Ni2 O5 Rh2 in C2/c, no. 15 by r2SCAN+U → net magnetization 0.00 μB per atom
K10 La1 N1 O15 Si3 in R3, no. 146 by HSE06 → theoretical min. direct gap 3.01 eV, theoretical E_g^SOC 3.01 eV
Ca4O3 in Pmm2 by r²SCAN (remark: the magnetic order is undecided) → maximum local magnetic moment 0.16 μB, saturation magnetisation μ_0M_s 0.03 T, absolute DOS spin polarization at E_F 12 %
InWN3 in R3m by r²SCAN → enthalpy of formation -0.01 eV atom⁻¹
ordered Hg0.4Cd0.6Se in R-3m, no. 166 by r2SCAN+rVV10 → density ρ 7.52 g/cm³, signed distance to the hull of all other phases (positive above) 111 meV atom⁻¹, E_coh per atom 2.32 eV atom⁻¹, density of states at the Fermi energy 0.26 per eV per atom
Cu1 Mg1 (221) surface in Pm-3m, no. 221 by r²SCAN → electron work function 3.83 eV
As4 Cr1 Hf4 Ni3 in Pm, no. 6 by r²SCAN → density ρ 11.24 g/cm³, signed distance to the hull of all other phases (positive above) 59 meV atom⁻¹, E_coh per atom 5.32 eV atom⁻¹, density of states at the Fermi energy 0.43 per eV per atom
2H-stannic sulfide in P-3m1, no. 164 by r2SCAN+rVV10 → shear modulus 23 GPa, elastic modulus (E) 56 GPa